[r²SCAN+U] Ca8Fe5Al3O20 [P1]: occupation n_3d per Fe atom = 5.7, Fe 3d-band center vs. VBM (occupied states) = -5.58 eV, occupation n_3p per Al atom = 0.7, Al 3p-band center vs. VBM (occupied states) = -4.14 eV, occupation n_2p per O atom = 5.3, O 2p-band center vs. VBM (occupied states) = -2.65 eV
[r2SCAN meta-GGA] Li4RhHfO6 [C2]: occupation n_4d per Rh atom = 7.0, Rh 4d-band center vs. VBM (occupied states) = -3.41 eV, occupation n_5d per Hf atom = 1.8, Hf 5d-band center vs. VBM (occupied states) = -4.21 eV, occupation n_2p per O atom = 5.0, O 2p-band center vs. VBM (occupied states) = -3.19 eV